| crystal | functional | result |
|---|---|---|
| Fm3̄m potassium telluride (111) on Pm3̄m potassium manganese fluoride (111), coincidence cell 2 | r2SCAN+rVV10 with HSE06 band edges | valence band offset of K₂Te with respect to KMnF₃ 2.10 eV; conduction band offset of K₂Te with respect to KMnF₃ -0.191 eV |
| P3̄m1 magnesium iodide (0001) on P3̄m1 GST (0001), coincidence cell 2 | r2SCAN+rVV10 with HSE06 band edges | valence band offset of MgI₂ with respect to Ge₂Sb₂Te₅ -2.16 eV; conduction band offset of MgI₂ with respect to Ge₂Sb₂Te₅ 1.64 eV |
| Pnma tin monosulfide (100) on R3̄m RbLuS₂ (101̄4), coincidence cell 2 | r2SCAN+rVV10 with HSE06 band edges | valence band offset of SnS with respect to RbLuS₂ 0.965 eV; conduction band offset of SnS with respect to RbLuS₂ -1.04 eV |
| Fm3̄m strontium telluride (100) on F4̄3m cadmium telluride (100) | r2SCAN+rVV10 with HSE06 band edges | valence band offset of SrTe with respect to CdTe -0.420 eV; conduction band offset of SrTe with respect to CdTe 0.486 eV |
| Pnna bismuth niobate (010) on Pmc2₁ AlGaN₂ (100) [wurtzite (11-20)] | r2SCAN+rVV10 with HSE06 band edges | valence band offset of BiNbO₄ with respect to AlGaN₂ -1.64 eV; conduction band offset of BiNbO₄ with respect to AlGaN₂ -1.89 eV |
| Fm3̄m magnesium oxide (100) on R3̄m GST124 (0001) | r2SCAN+rVV10 with HSE06 band edges | valence band offset of MgO with respect to GeSb₂Te₄ -1.73 eV; conduction band offset of MgO with respect to GeSb₂Te₄ 4.74 eV |
| Fm-3m KF(100) on F-43m GaP(110) | r2SCAN+rVV10 with HSE06 band edges | valence band offset of KF with respect to GaP -5.04 eV; conduction band offset of KF with respect to GaP 1.15 eV |
| P4/nmm lanthanum oxyfluoride (001) on I4/mmm bismuth oxyselenide (103), coincidence cell 2 | r2SCAN+rVV10 with HSE06 band edges | valence band offset of LaOF with respect to Bi₂O₂Se -1.52 eV; conduction band offset of LaOF with respect to Bi₂O₂Se 3.93 eV |
| I4₁/a barium molybdate (001) on I4₁/amd BaCu₂O₂ (001) | r2SCAN+rVV10 with HSE06 band edges | valence band offset of BaMoO₄ with respect to BaCu₂O₂ -3.32 eV; conduction band offset of BaMoO₄ with respect to BaCu₂O₂ -0.377 eV |
| Cmcm calcium sulfate (010) on P2₁/c lanthanum vanadate (001), coincidence cell 2 | r2SCAN+rVV10 with HSE06 band edges | valence band offset of CaSO₄ with respect to LaVO₄ 0.00776 eV; conduction band offset of CaSO₄ with respect to LaVO₄ 3.11 eV |
| Cm InGa3N4(010) [wurtzite (11-20)] on Cmc21 Bi2GeO5(100) | r2SCAN+rVV10 with HSE06 band edges | valence band offset of InGa₃N₄ with respect to Bi₂GeO₅ 1.21 eV; conduction band offset of InGa₃N₄ with respect to Bi₂GeO₅ -0.131 eV |
| Fm3̄m sodium chloride (100) on Cmce Ba₂PdF₆ (100) | r2SCAN+rVV10 with HSE06 band edges | valence band offset of NaCl with respect to Ba₂PdF₆ -0.654 eV; conduction band offset of NaCl with respect to Ba₂PdF₆ 2.01 eV |
| Pm3̄m CsHgF₃ (110) on Pnma tin selenide (100) | r2SCAN+rVV10 with HSE06 band edges | valence band offset of CsHgF₃ with respect to SnSe -2.07 eV; conduction band offset of CsHgF₃ with respect to SnSe -0.718 eV |
| I4₁/a CaZnF₄ (101) on I4̄2d copper gallium sulfide (101) | r2SCAN+rVV10 with HSE06 band edges | valence band offset of CaZnF₄ with respect to CuGaS₂ -4.21 eV; conduction band offset of CaZnF₄ with respect to CuGaS₂ 1.43 eV |
| Pnma K2SO4(100) on P-3m1 Ba5Nb4O15(0001) | r2SCAN+rVV10 with HSE06 band edges | valence band offset of K₂SO₄ with respect to Ba₅Nb₄O₁₅ -0.669 eV; conduction band offset of K₂SO₄ with respect to Ba₅Nb₄O₁₅ 2.81 eV |
| R3m BaTiO3(11-20) on P213 ZrOS(110) | r2SCAN+rVV10 with HSE06 band edges | valence band offset of BaTiO₃ with respect to ZrOS -2.05 eV; conduction band offset of BaTiO₃ with respect to ZrOS -1.86 eV |
| Fm3̄m lithium chloride (100) on Fm3̄m potassium bromide (100) | r2SCAN+rVV10 with HSE06 band edges | valence band offset of LiCl with respect to KBr -1.20 eV; conduction band offset of LiCl with respect to KBr 1.18 eV |
| Fm3̄m lithium fluoride (100) on Fm3̄m strontium sulfide (100) | r2SCAN+rVV10 with HSE06 band edges | valence band offset of LiF with respect to SrS -4.66 eV; conduction band offset of LiF with respect to SrS 3.78 eV |
| I4/mmm tin(IV) fluoride (001) on Pbam lead zirconate (001) | r2SCAN+rVV10 with HSE06 band edges | valence band offset of SnF₄ with respect to PbZrO₃ -4.52 eV; conduction band offset of SnF₄ with respect to PbZrO₃ -2.51 eV |
| Pm3̄m barium stannate (110) on Fd3̄m yttrium dititanate (110) | r2SCAN+rVV10 with HSE06 band edges | valence band offset of BaSnO₃ with respect to Y₂Ti₂O₇ -0.0667 eV; conduction band offset of BaSnO₃ with respect to Y₂Ti₂O₇ -1.98 eV |
| Amm2 potassium niobate (010) on Pm3̄m barium stannate (110), coincidence cell 2 | r2SCAN+rVV10 with HSE06 band edges | valence band offset of KNbO₃ with respect to BaSnO₃ 0.108 eV; conduction band offset of KNbO₃ with respect to BaSnO₃ 0.814 eV |
| Pm-3m BaZrO3(110) on Imma SiB3(100), fit 2 | r2SCAN+rVV10 with HSE06 band edges | valence band offset of BaZrO₃ with respect to SiB₃ -2.34 eV; conduction band offset of BaZrO₃ with respect to SiB₃ 0.154 eV |
| P3̄m1 lanthanum oxide (0001) on P3̄m1 Ge₂As₂Te₅ (0001) | r2SCAN+rVV10 with HSE06 band edges | valence band offset of La₂O₃ with respect to Ge₂As₂Te₅ -1.27 eV; conduction band offset of La₂O₃ with respect to Ge₂As₂Te₅ 3.55 eV |
| Fm3̄m lithium telluride (111) on R3̄m boron suboxide (0001) | r2SCAN+rVV10 with HSE06 band edges | valence band offset of Li₂Te with respect to B₆O 0.580 eV; conduction band offset of Li₂Te with respect to B₆O 0.696 eV |